Calculations on the loss of one H atom from adsorbed H₂O₂ to the Rh(111) surface, leaving OOH* and H*, at a CO precoverage of 9.9 per nm² (1.01 nm² cell) with r2SCAN+rVV10//rev-vdW-DF2 (remark: the same calculation in rev-vdW-DF2 missed its lab check on clean surfaces' barriers; an adsorbed state may be short-lived; the slab's lower magnetic state isn't used) yield a reverse reaction barrier with respect to separately adsorbed products of 0.70 eV. Calculations on the decomposition of surface-bound CH₃OH to surface-bound CH₂OH and H on Ru(0001) with 11.8 coadsorbed F atoms per nm² (1.02 nm² cell) with r2SCAN+rVV10//rev-vdW-DF2 (remark: the same calculation in rev-vdW-DF2 missed its lab check on clean surfaces' barriers; the layer rearranges into a higher form than its reference, and a lower one may exist; the barrier may be too high, as the path starts above the reactants' lowest state) yield a reverse reaction barrier with respect to separately adsorbed products of 0.17 eV. With optB88-vdW//rev-vdW-DF2, we obtain for CH₃OH* + O* → CH₃O* + OH* on Mo(110) (10.7 O/nm² precoverage) (1.12 nm² cell) (remark: the same calculation in rev-vdW-DF2 missed its lab check on clean surfaces' barriers; the layer rearranges into a lower form than its reference; the layer has a lower arrangement that the search missed; the layer rearranges into a higher form than its reference, and a lower one may exist) a reverse reaction barrier with respect to separately adsorbed products of 1.41 eV. With optB88-vdW//rev-vdW-DF2, we obtain for the SiH₃Cl* → SiH₃* + Cl* step on a CoSi(100) slab with Co/Si termination and 0.6 iPr-dad per nm² already adsorbed (1.56 nm² cell, iPr-dad: 1,4-diisopropyl-1,4-diazabutadiene) (remark: the same calculation in rev-vdW-DF2 missed its lab check on clean surfaces' barriers) a reverse reaction barrier with respect to separately adsorbed products of 0.58 eV and a transition-state energy relative to the gas-phase reactant of -1.24 eV. With rev-vdW-DF2, we obtain for the reaction Si2H6* → 2 SiH3* on Si-terminated tetragonal WSi2(112) precovered with 14.5 Si per nm² (1.24 nm² cell) (remark: this method missed its lab check on clean surfaces' barriers; the surface itself rearranges; the layer rearranges into a lower form than its reference; the search may have missed a lower arrangement of the layer) a reverse reaction barrier with respect to separately adsorbed products of 2.60 eV. Calculations on the reaction Si2H6* + Br* → SiH3SiH2* + HBr* on Si-terminated NbSi2(10-12) precovered with 6.5 Br per nm² (1.53 nm² cell) with RPBE//rev-vdW-DF2 (remark: the surface itself rearranges; the layer rearranges into a higher form than its reference, and a lower one may exist; an adsorbed state may be short-lived; the barrier may be too high, as the path starts above the reactants' lowest state) yield a reverse reaction barrier with respect to separately adsorbed products of 2.25 eV. With rev-vdW-DF2, we obtain for the elementary step Si₃H₈(ads) → SiH₃SiHSiH₃(ads) + H(ads) on NiSi(111) terminated by both Ni and Si, at a 1-dimethylamino-2-propoxide precoverage of 1.9 nm⁻² (1.54 nm² cell, dmap: 1-dimethylamino-2-propoxide) (remark: this method missed its lab check on clean surfaces' barriers; the layer rearranges into a lower form than its reference; the layer has a lower arrangement that the search missed) a reverse reaction barrier with respect to separately adsorbed products of 1.17 eV. Calculations on SiH₂Cl₂* dissociation to SiHCl₂* + H* on the (110) face of Si-terminated Mo₃Si carrying 3.0 CO per nm² (1.35 nm² cell) with rev-vdW-DF2 (remark: this method missed its lab check on clean surfaces' barriers; the top lies below the separated reactants or products) yield a reverse reaction barrier with respect to separately adsorbed products of -0.01 eV, a transition-state energy relative to the gas-phase reactant of -1.34 eV and a transition-state destabilisation relative to the clean surface, both energies referenced to the gas (positive = less stable) of 0.07 eV. With rev-vdW-DF2, we obtain for CH₃* dissociation to CH₂* and H* on the Ir(211) surface at a precoverage of 8.2 CH₃ nm⁻² (1.09 nm² cell) (remark: this method missed its lab check on clean surfaces' barriers; the layer rearranges into a higher form than its reference, and a lower one may exist; the barrier may be too high, as the path starts above the reactants' lowest state) a reverse reaction barrier with respect to separately adsorbed products of 0.64 eV. Calculations on the reaction Si2H6* + Cl* → SiH3SiH2* + HCl* on Ru/Si-terminated CsCl-type RuSi(110) precovered with 7.2 Cl per nm² (0.97 nm² cell) with RPBE//rev-vdW-DF2 (remark: an adsorbed state may be short-lived; the surface itself rearranges; an adsorbate has partly split; the barrier may be far too high, as the path may not begin at the reactant's lowest pose; the layer rearranges into a higher form than its reference, and a lower one may exist) yield a reverse reaction barrier with respect to separately adsorbed products of 0.91 eV.